Simulation summary

formula; space group; system; theory; remark; highest zone-center phonon [cm-1]
IrPTe; #198; -; r2SCAN; without LO-TO splitting; 384
PbTiF6; #225; uniaxial [001] strain of -3%; PBEsol; without LO-TO splitting; 645
Ca2Rh3Ni; #166; uniaxial [1-100] strain of -2%; PBEsol; without LO-TO splitting; 275
VSn2S3Se3; #146; (0001)-plane biaxial strain: -1.2%; r²SCAN+D3(BJ); without LO-TO splitting; 359